compound & symmetry & functional & remark & result \\
\hline
Y$_{3}$Ni$_{4}$Ga$_{4}$ intermetallic & Immm & r2SCAN meta-GGA & the magnetic order is undecided & highest magnetic moment on any atom 0.24 μ_B; volume magnetization μ$_{0M}$ 0.03 T; magnitude of the spin polarization at the Fermi level 5 %; energy of the lowest non-ferromagnetic order relative to the ferromagnetic state 0.0 meV per magnetic atom \\
V$_{5}$Au intermetallic & Cmmm & r2SCAN meta-GGA & - & highest magnetic moment on any atom 1.31 μ_B; volume magnetization μ$_{0M}$ 0.00 T; magnitude of the spin polarization at the Fermi level 0.00 % \\
Y7ScMo8F48 & R-3 & r2SCAN+U & the magnetic order is undecided & highest magnetic moment on any atom 1.76 μ_B; volume magnetization μ$_{0M}$ 0.00 T; energy of the lowest non-ferromagnetic order relative to the ferromagnetic state 0.0 meV per magnetic atom \\
cerium manganese silicide Ce$_{3}$Mn$_{4}$Si$_{4}$ & Immm & r2SCAN meta-GGA & the magnetic order is undecided & highest magnetic moment on any atom 3.61 μ_B; volume magnetization μ$_{0M}$ 0.05 T; magnitude of the spin polarization at the Fermi level 17 % \\
iron aluminum germanide Fe$_{4}$AlGe & C2/m & r2SCAN+rVV10 & - & highest magnetic moment on any atom 2.61 μ_B; volume magnetization μ$_{0M}$ 1.58 T; magnitude of the spin polarization at the Fermi level 30 %; energy of the lowest non-ferromagnetic order relative to the ferromagnetic state 89 meV per magnetic atom \\
Ti$_{5}$VIr$_{6}$ intermetallic & Immm & r2SCAN meta-GGA & - & highest magnetic moment on any atom 1.50 μ_B; volume magnetization μ$_{0M}$ 0.00 T; magnitude of the spin polarization at the Fermi level 0.00 %; energy of the lowest non-ferromagnetic order relative to the ferromagnetic state -29 meV per magnetic atom \\
As1 Mn7 Mo8 O48 Sr16 & P1 & r2SCAN+U & - & highest magnetic moment on any atom 4.17 μ_B; volume magnetization μ$_{0M}$ 0.00 T; energy of the lowest non-ferromagnetic order relative to the ferromagnetic state -11 meV per magnetic atom \\
Ag16Sn7TcSe16S8 & Pm & r2SCAN+rVV10 & - & highest magnetic moment on any atom 0.55 μ_B; volume magnetization μ$_{0M}$ 0.00 T; energy of the lowest non-ferromagnetic order relative to the ferromagnetic state -5 meV per magnetic atom \\
Ba3Ru2IrO9 & R-3m & r2SCAN meta-GGA & - & highest magnetic moment on any atom 1.08 μ_B; volume magnetization μ$_{0M}$ 0.00 T; magnitude of the spin polarization at the Fermi level 0.00 %; energy of the lowest non-ferromagnetic order relative to the ferromagnetic state -39 meV per magnetic atom \\
Co1 Mn4 O24 Sb4 Sr7 & P1 & HSE06 hybrid DFT & - & highest magnetic moment on any atom 3.28 μ_B; volume magnetization μ$_{0M}$ 0.31 T; energy of the lowest non-ferromagnetic order relative to the ferromagnetic state -1 meV per magnetic atom \\
perovskite MnVO3 & Pnma & r2SCAN+U & - & highest magnetic moment on any atom 4.14 μ_B; volume magnetization μ$_{0M}$ 0.00 T; energy of the lowest non-ferromagnetic order relative to the ferromagnetic state -10 meV per magnetic atom \\
barium titanium vanadium sulfide Ba$_{2}$TiVS$_{6}$ & P-3m1 & r2SCAN meta-GGA & the magnetic order is undecided & highest magnetic moment on any atom 0.67 μ_B; volume magnetization μ$_{0M}$ 0.00 T \\
VCuAl$_{2}$ intermetallic & P4/mmm & r2SCAN+rVV10 & the magnetic order is undecided & highest magnetic moment on any atom 0.39 μ_B; volume magnetization μ$_{0M}$ 0.00 T; magnitude of the spin polarization at the Fermi level 0.00 %; energy of the lowest non-ferromagnetic order relative to the ferromagnetic state -3 meV per magnetic atom \\
AgMn4O8 & I4/m & HSE06 hybrid DFT & the magnetic order is undecided & highest magnetic moment on any atom 2.88 μ_B; volume magnetization μ$_{0M}$ 1.10 T; energy of the lowest non-ferromagnetic order relative to the ferromagnetic state 30 meV per magnetic atom \\
yttrium iridium oxide Y$_{5}$Ir$_{2}$O$_{12}$ & C2/m & r2SCAN meta-GGA & - & highest magnetic moment on any atom 0.62 μ_B; volume magnetization μ$_{0M}$ 0.00 T; energy of the lowest non-ferromagnetic order relative to the ferromagnetic state -3 meV per magnetic atom \\
manganese cobalt silicide Mn$_{3}$CoSi & P2$_{1}$3 & r2SCAN meta-GGA & the magnetic order is undecided & highest magnetic moment on any atom 3.56 μ_B; volume magnetization μ$_{0M}$ 0.64 T; magnitude of the spin polarization at the Fermi level 27 %; energy of the lowest non-ferromagnetic order relative to the ferromagnetic state -60 meV per magnetic atom \\